DFT results

With r2SCAN, we obtain for Zn2PbGeP4 (I-4) a density of 5.084 g/cm³, a mean distance to the nearest neighbour of 2.386 Å, a lattice constant a of 5.587 Å, a lattice constant c of 11.19 Å, a mean distance from Ge to its 4 nearest neighbours of 2.348 Å and a mean distance from Pb to its 4 nearest neighbours of 2.595 Å.

Measurements on ScS (NaCl type, Fm-3m) find a density of 3.66 g/cm³ (298 K). With r2SCAN, we obtain for ScS (P-6m2) a density of 3.530 g/cm³, a mean distance to the nearest neighbour of 2.642 Å, a lattice constant a of 3.522 Å, a lattice constant c of 3.373 Å and a mean distance from the S site to its 6 nearest neighbours of 2.642 Å.

With PBEsol, we obtain for CsGdO2 (P6_3/mmc) a density of 7.231 g/cm³, a mean distance to the nearest neighbour of 2.519 Å, a lattice constant a of 3.556 Å, a lattice constant c of 13.51 Å and a mean distance from the Gd site to its 6 nearest neighbours of 2.345 Å.

With r2SCAN, we obtain for La2SH4 (R-3m) a density of 5.063 g/cm³, a mean distance to the nearest neighbour of 2.454 Å, a lattice constant a of 4.016 Å, a lattice constant c of 22.11 Å and a mean distance from the La site to its 7 nearest neighbours of 2.439 Å.

Calculations on In3BP2Sb2 (Pmm2) with r2SCAN yield a density of 5.308 g/cm³, a mean distance to the nearest neighbour of 2.499 Å, a lattice constant a of 4.062 Å, a lattice constant b of 4.152 Å, a lattice constant c of 12.25 Å and a mean distance from the B site to its 4 nearest neighbours of 2.320 Å.

With r2SCAN, we obtain for Cu2Ti (Cmcm) a density of 7.415 g/cm³, a mean distance to the nearest neighbour of 2.561 Å, a lattice constant a of 7.917 Å, a lattice constant b of 4.523 Å, a lattice constant c of 4.376 Å and a mean distance from the Ti site to its 12 nearest neighbours of 2.671 Å.

With r2SCAN, we obtain for Be2Zn3STe4 (R3m) a density of 5.110 g/cm³, a mean distance to the nearest neighbour of 2.444 Å, a lattice constant a of 4.115 Å, a lattice constant c of 50.31 Å and a mean distance from the Be site to its 4 nearest neighbours of 2.420 Å.

Experiment gives HgO (orthorhombic, Pnma) a density of 11.23 g/cm³. With r2SCAN+D3(BJ), we obtain for rock-salt HgO (Fm-3m) (remark: doubtful: two programs disagree under rev-vdW-DF2) a density of 12.55 g/cm³.

With r2SCAN, we obtain for Ba2Zn4AlGaGe2 (Amm2) a density of 5.918 g/cm³, a mean distance to the nearest neighbour of 2.780 Å, a lattice constant a of 6.332 Å, a lattice constant b of 6.361 Å, a lattice constant c of 10.84 Å and a mean distance from the Ge site to its 5 nearest neighbours of 2.654 Å.

Calculations on ZrTeS4 (P2/m) with r2SCAN+D3(BJ) yield a density of 4.054 g/cm³, a mean distance to the nearest neighbour of 2.586 Å, a lattice constant a of 5.825 Å, a lattice constant b of 3.721 Å, a lattice constant c of 6.558 Å and a β of the conventional cell of 90.51 °.

Calculations on Cu3In4 (Cmmm) with r2SCAN yield a density of 8.287 g/cm³, a mean distance to the nearest neighbour of 2.761 Å, a lattice constant a of 6.461 Å, a lattice constant b of 9.026 Å, a lattice constant c of 4.466 Å and a mean distance from the Cu site to its 12 nearest neighbours of 2.907 Å.

Calculations on MgSn2Bi2 (Cmc2_1) with PBEsol yield a density of 7.945 g/cm³, a mean distance to the nearest neighbour of 3.099 Å, a lattice constant a of 4.831 Å, a lattice constant b of 17.65 Å, a lattice constant c of 6.663 Å and a mean distance from the Bi site to its first shell of neighbours of 3.207 Å.

Calculations on RuRh2 (I4/mmm) with r2SCAN yield a density of 12.45 g/cm³, a mean distance to the nearest neighbour of 2.656 Å, a lattice constant a of 2.679 Å, a lattice constant c of 11.41 Å and a mean distance from the Rh site to its 12 nearest neighbours of 2.692 Å.

Calculations on NaAg2TiF7 (Cm) with PBEsol yield a density of 4.854 g/cm³, a mean distance to the nearest neighbour of 2.039 Å, a lattice constant a of 7.848 Å, a lattice constant b of 6.863 Å, a lattice constant c of 5.329 Å and a β of the conventional cell of 90.20 °.

With r2SCAN, we obtain for Ni2GaZn (P63/mmc) a density of 8.252 g/cm³, a mean distance to the nearest neighbour of 2.399 Å, a lattice constant a of 3.991 Å, a lattice constant c of 7.366 Å and a mean distance from the Zn site to its 8 nearest neighbours of 2.573 Å.

With r2SCAN, we obtain for Mg2PH (R-3m) a density of 2.285 g/cm³, a mean distance to the nearest neighbour of 2.530 Å, a lattice constant a of 4.023 Å and a mean distance from the P site to its 6 nearest neighbours of 2.585 Å.

With r2SCAN, we obtain for Zr7TiC2N2 (Imm2) a density of 6.324 g/cm³, a mean distance to the nearest neighbour of 2.229 Å, a lattice constant a of 6.645 Å, a lattice constant b of 7.743 Å, a lattice constant c of 7.538 Å and a mean distance from Zr to its 3 nearest neighbours of 2.290 Å.

Calculations on LiIn4F5 (I4/m) with r2SCAN yield a density of 5.585 g/cm³, a mean distance to the nearest neighbour of 2.220 Å, a lattice constant a of 9.164 Å, a lattice constant c of 3.974 Å and a mean distance from the In site to its 6 nearest neighbours of 2.738 Å.

With r2SCAN, we obtain for AlB3SbAs3 (Pm) a density of 4.962 g/cm³, a mean distance to the nearest neighbour of 2.143 Å, a lattice constant a of 6.017 Å, a lattice constant b of 3.581 Å, a lattice constant c of 6.304 Å and a β of the conventional cell of 90.12 °.

Calculations on Nb6CN2 (P-31m) with r2SCAN yield a density of 8.072 g/cm³, a mean distance to the nearest neighbour of 2.170 Å, a lattice constant a of 5.342 Å, a lattice constant c of 4.974 Å, a mean distance from N to its 6 nearest neighbours of 2.169 Å and a mean distance from C to its 6 nearest neighbours of 2.180 Å.

With r2SCAN+D3(BJ), we obtain for Ti2SSeTe2 (Pm) a density of 5.344 g/cm³, a mean distance to the nearest neighbour of 2.548 Å, a lattice constant a of 6.256 Å, a lattice constant b of 3.618 Å, a lattice constant c of 6.343 Å and a β of the conventional cell of 90.15 °.

With r2SCAN, we obtain for Fr2PdPtO4 (Amm2) a density of 6.563 g/cm³, a mean distance to the nearest neighbour of 2.236 Å, a lattice constant a of 5.996 Å, a lattice constant b of 5.493 Å, a lattice constant c of 12.47 Å and a mean distance from Pt to its 4 nearest neighbours of 1.960 Å.

Calculations on Ba2SrIn2As2P2 (Cm) with HSE06 yield a density of 5.064 g/cm³, a mean distance to the nearest neighbour of 2.802 Å, a lattice constant a of 16.60 Å, a lattice constant b of 4.292 Å, a lattice constant c of 7.835 Å and a β of the conventional cell of 109.3 °.

Calculations on MgAgO2 (Cmmm) with r2SCAN yield a density of 6.161 g/cm³, a mean distance to the nearest neighbour of 2.195 Å, a lattice constant a of 6.316 Å, a lattice constant b of 8.867 Å, a lattice constant c of 3.160 Å and a mean distance from the Mg site to its 6 nearest neighbours of 2.229 Å.